r2SCAN+U predicts that LiCrP2O7 (C2, #5) has a net magnetization of 0.00 Bohr magnetons per atom.
DFT-r2SCAN predicts that NaAgTcF6 (P-31c, #163) has a ΔE_hull of 13 meV atom⁻¹, an E_coh per atom of 4.07 eV/atom and a density of 4.26 g/cm^3.
DFT-r2SCAN predicts that CmSb3O9 (Cmcm, #63) has a formation energy from the elements of -1.93 eV/atom.
DFT-r2SCAN gives Ba2Ni7P4 (Pmn2_1, #31) a g(EF) of 0.65 per eV per atom.
DFT-r2SCAN gives Ca2AgO3 (C2/m, #12) a m*_DOS (electrons) of 2.9 m₀, a NC (300 K) of 1.2e+20 per cm³, an E(next same-spin CB) − E(lowest CB) of 3.44 eV, a hole mass of 0.50 m₀, a m*_DOS,h of 2.9 m₀ and an effective DOS Nv (T = 300 K) of 1.3e+20 per cm³.
DFT-r2SCAN predicts that ZrAuZn (P-62m, #189) has an interband ε2 at 3 eV of 14 and an interband ε2 at 5 eV of 9.3.
r2SCAN+rVV10 shifted to the HSE06 gap predicts that KAg2AsBr6 (R3, #146) has a zero-frequency electronic refractive index of 2.19, a high-frequency dielectric constant ε∞ of 4.79, a n at 589 nm of 2.32, a Δn(λ → ∞) of 0.008, a Δn(589 nm) of 0.016 and a Vd of 11.
r2SCAN+U predicts that BaCuIrO5 (C2/c) has a Bader volume averaged over Ba sites of 22.1 Å3, a Bader volume averaged over Cu sites of 11.7 Å3, a Bader volume averaged over Ir sites of 10.7 Å3 and a Bader volume averaged over O sites of 12.8 Å3.
DFT-r2SCAN gives Hf3NiRhAuAl3 (P-6, #174) a color coordinate L* of 78, an a* of -1, a color parameter b* of 2 and a CIELAB chroma C* of 2.
DFT-r2SCAN predicts that the 119Sn Mössbauer spectrum of YPdSn3 (I4mm) has an average isomer shift relative to CaSnO3 or SnO2 of 2.14 mm/s.
DFT-r2SCAN predicts that Ca2Ag3AlGe4 (P-4m2, #115) has a Ge 4p PDOS per atom integrated over occupied states of 3.3 and an EF-referenced center of mass of the occupied Ge 4p partial DOS of -3.02 eV.
DFT-r2SCAN gives Mg2In8Ga (P4/mmm, #123) an interband ε2 at 0.5 eV of 159, an interband ε2 at 0.75 eV of 117, an interband ε2 at 1 eV of 81, an interband ε2 at 1.25 eV of 54, an interband ε2 at 1.5 eV of 39 and an interband ε2 at 2 eV of 18.